FrK2Cu3As2 (space group R-3m); r2SCAN+rVV10; average volume per atom 25.8 A^3/atom
CrMn2Ni9 (space group P4/mmm); r2SCAN meta-GGA; L* (CIELAB colour) 84; CIELAB a* -4; yellowness (b*) 1; chroma (C*_ab) 4